Compound	Symmetry	System	Theory	Remark	Result
V_S–2F complex near the a-HfO2/monolayer WS2 interface	-	d = 1.5 Å from interface 1 into ML WS2	HSE06+D3(BJ)	one site in one model; includes a wider rearrangement of the stack; not checked against measurements	binding energy (positive if bound) relative to 2 free F atoms (charge 0 before and after) 7.27 eV; binding energy (positive if bound) relative to 2 free F atoms (charge -1 before and after) 7.43 eV; binding energy (positive if bound) relative to 2 free F atoms (charge -2 before and after) 7.63 eV; binding energy (positive if bound) relative to 2 free F atoms (Fermi level at the VBM of monolayer WS2) 7.97 eV; binding energy (positive if bound) relative to 2 free F atoms (Fermi level at mid-gap of monolayer WS2) 7.27 eV; binding energy (positive if bound) relative to 2 free F atoms (Fermi level at the CBM of monolayer WS2) 7.54 eV
antiferrodistortive SrTiO3	-	Au-on-Ti substitution (Au_Ti), total magnetic moment 1 μB for q = 0 and 0 μB for q = -1	r²SCAN	one charge is never the lowest (negative U); depends on the cell's size; may include a distortion of the host itself; this method missed its lab check	transition level above valence band (0/-1) 1.34 eV; transition level below conduction band (0/-1) 0.96 eV
β-Si3N4(0001) surface terminated with 6.0 NH2 and 6.0 NH per nm²	-	band of the Si-N stretch of NH bonded to Hf and Si (mixed with the motion of the slab's own bonds; twist of NH2 bonded to Hf and Si; 2 modes per cell) at the reacting site before the step N-Hf(NH2)(NMe2)2* + NH3 → N-Hf(NH2)2(NMe2)* + HNMe2 (earlier: Hf(NMe2)4 binds at N-H and loses NMe2 as HNMe2, then NH3 replaces the grafted group's NMe2 with NH2, releasing HNMe2), in-plane cell area of 1.5 nm²	r²SCAN+rVV10	such values missed their lab check in r2SCAN+rVV10	harmonic wavenumber of the band's lowest mode 886 cm-1; harmonic wavenumber of the band's highest mode 912 cm-1
Rh(cod)Cp adsorbed on Rh(111) precovered with 7.6 O per nm²	-	1.57 nm² cell, cod: 1,5-cyclooctadiene	r²SCAN+rVV10//rev-vdW-DF2	the same calculation in rev-vdW-DF2 missed its lab check on clean surfaces; the layer has a lower arrangement that the search missed; the search may have missed a lower arrangement of the layer; the slab's lower magnetic state isn't used	formation energy (against Rh(cod)Cp(g)) -1.67 eV; change in adsorption energy from the clean surface (positive if weaker) 0.25 eV
H-terminated Ge(110) (one H per surface Ge atom)	-	etch step (*Ge)(*GeH)2GeH + HBr(g) → (*GeH)2GeHBr + *GeH (HBr breaking the Ge-Ge back bond), simulation cell of 1.36 nm²	transition-state theory on HSE06-D3(BJ)//r²SCAN+rVV10	r2SCAN+rVV10 missed its lab check on barriers	log10 of the rate of crossing the barrier in s⁻¹ (from the gas at 1 Torr, per free site, 25 °C) -26.8; log10 of the rate of crossing the barrier in s⁻¹ (from the gas at 1 Torr, per free site, 250 °C) -13.9; log10 of the rate of crossing the barrier in s⁻¹ (from the gas at 1 Torr, per free site, 600 °C) -6.9; log10 of the rate constant of crossing the barrier in s⁻¹ (from the adsorbed state, 25 °C) -20.7; log10 of the rate constant of crossing the barrier in s⁻¹ (from the adsorbed state, 250 °C) -6.5
GaN	-	Cd–Ga complex (Cd_Ga–Ga_i), charge +1, spin 1/2, about Cs symmetry, nucleus: Ga with 3 N at 1.93 to 2.02 Å, 1 Cd at 2.43 Å and 5 Ga at 2.46 to 2.60 Å, part of the defect and with the most spin	PBEsol on HSE06 geometries	this charge is never the stable one; the isotropic part lacks core polarization	isotropic ⁶⁹Ga hyperfine coupling a 3610 MHz; axial ⁶⁹Ga hyperfine coupling b (A∥ = a + 2b) 46.5 MHz
single interstitial Rh atom in a-GeSe2	-	q = -1, average of the lowest-energy sites of the cells	r²SCAN	a learned potential made the glass; the guest binds to a flaw of the glass in some cells	Bader charge of Rh 0.09 e; net spin moment 0.0 μB
aqueous Si-O scission with H3PO4 as the etching species (Si(OH)2F-OSiH3 cluster for SiO2)	-	1 further explicit water, etchant at 1 mol/L, associative path	r²SCAN-D4/SMD//B3LYP-D4	this method missed its lab check; in ωB97M-V/SMD it lies below a neighboring minimum, so is no barrier from that side	Gibbs energy of the third transition state relative to the separated reactants (Si-O breaks, 25 °C) 49.4 kJ/mol
H2O adsorbed on silicon-terminated PtSi(011) (lattice axes b < a < c) with a precoverage of 15.8 Si per nm²	-	in-plane cell area 1.58 nm²	RPBE//rev-vdW-DF2	the same calculation in rev-vdW-DF2 missed its lab check on clean surfaces; the surface itself rearranges; the search may have missed a lower arrangement of the layer	adsorption energy (negative if bound) 0.12 eV; change in adsorption energy from the clean surface (positive if weaker) 0.28 eV
bimolecular oxidative-addition reaction between Ru(CO)3(g) and CH3CH2I(g) producing Ru(C2H5)I(CO)3(g)	-	-	ωB97M-V//ωB97X-D3(BJ)	this method missed its lab check on transition metals' reaction enthalpies	Gibbs energy of reaction at 100 °C and 1 bar -168.2 kJ/mol; Gibbs energy of reaction at 200 °C and 1 bar -148.3 kJ/mol; Gibbs energy of reaction at 300 °C and 1 bar -128.6 kJ/mol; Gibbs energy of reaction at 400 °C and 1 bar -109.0 kJ/mol
In-Ga-Zn oxide (amorphous, 4:1:1 metal atomic ratio)	-	O atom (bonded to 2 In, 1 Ga and 1 Zn; 3.46 Å from the defect) at an O vacancy (charge +2; the missing O was bonded to 2 In and 1 Ga; nearest metals In at 2.3 Å, Ga at 2.6 Å, In at 2.8 Å, Zn at 3.0 Å and In at 3.8 Å)	LAK on r²SCAN geometries	such values missed their lab check; a learned potential made the glass	quadrupole coupling C_Q of ¹⁷O 1.97 MHz
hydroxylated (0001) slab of hexagonal La2O3 (OH coverage: 10.0 nm⁻²)	-	Al atom (in C4H10AlO; bonded to O and C, and to 2 O of the surface) of the adsorbed product of the step O-H* + AlMe2(OiPr) → O-AlMe(OiPr)* + CH4, surface coverage 0.83 nm⁻²	r²SCAN ΔSCF on r²SCAN+rVV10 geometries	not checked against measurements; one of several forms of this termination; the surface is metastable, as it has a lower form; the product may have lower forms	initial-state part of the Al 2p3/2 shift (relative to Al bonded to O and 2 C in gaseous AlMe2(OiPr)) -1.43 eV
amorphous indium gallium oxide with an atomic In:Ga ratio of 1:2	-	H atom (of a hydroxyl; nearest O at 0.986 and 1.70 Å; its O has Ga at 1.90 Å (which has 4 O), Ga at 2.15 Å (6 O), In at 2.59 Å (5 O)) at interstitial H (charge +1; as a hydroxyl; nearest metals Ga at 2.3 Å, Ga at 2.7 Å, In at 2.7 Å, Ga at 2.8 Å and Ga at 2.9 Å)	HSE06 on r²SCAN geometries	such values missed their lab check, which had only other elements; a learned potential made the glass; includes a lasting rearrangement of the glass	quadrupole coupling C_Q of ²H 0.228 MHz; field-gradient asymmetry η 0.09
ordered Hf0.5Zr0.5O2	Pc	La–Y complex (La_Zr–Y_Zr), polar orthorhombic phase, Hf and Zr in alternate (001) planes, charge 0, atom: O with 1 O at 1.50 Å, 1 Zr at 2.20 Å, 1 Y at 2.32 Å and 1 Hf at 2.38 Å, 2.3 Å from the defect	HSE06 ΔSCF on r²SCAN geometries	such values missed their lab check	core-level O 1s binding-energy shift (relative to the same site in the perfect crystal) 3.17 eV; core-level O 1s binding-energy shift (relative to the mean over O's sites in the perfect crystal) 2.94 eV
amorphous In-Ga-Zn oxide (In:Ga:Zn = 1:3:6)	-	O atom (bonded to 1 In, 1 Ga and 2 Zn; 2.83 Å from the defect) at interstitial H (charge -1; as H on metal; nearest metals Zn at 1.6 Å, Zn at 1.9 Å, Zn at 2.7 Å, Ga at 2.9 Å and Zn at 3.3 Å)	HSE06 on r²SCAN geometries	such values missed their lab check; a learned potential made the glass; usually not the lowest form at this charge; includes a lasting rearrangement of the glass	quadrupole coupling C_Q of ¹⁷O 2.69 MHz
bixbyite In2O3	-	Ga–Mo complex (Ga_In–Mo_In), ground-state structure at each charge state q	DD-r²SCAN	not checked against measurements	relaxation volume (charge +3, Fermi level at the valence band top) -6.1 Å³; relaxation volume (charge +3, Fermi level at the conduction band bottom) 11.0 Å³; slope of the formation energy with tensile biaxial strain in the (001) plane (charge +3, Fermi level at the valence band top, minimum over orientations) 64 meV/%; slope of the formation energy with tensile biaxial strain in the (001) plane (charge +3, Fermi level at the valence band top, maximum over orientations) 79 meV/%; slope of the formation energy with tensile strain under uniaxial stress along [110] (charge +3, Fermi level at the valence band top, minimum over orientations) -13 meV/%; slope of the formation energy with tensile strain under uniaxial stress along [110] (charge +3, Fermi level at the valence band top, maximum over orientations) 68 meV/%